Computed values

Task: estimate the LDA result for rock salt TiN.
Answer: formation energy per atom -2.19 eV/atom
Experiment gives it a formation enthalpy of -337.9 kJ/mol (fcc metal lattice, 298 K).

Task: estimate the optB88-vdW result for the (110) face of zinc blende SiGe (F-43m, no. 216) (hydrogen-terminated film, 15.7 Å thick).
Answer: CBM depth below vacuum 3.63 eV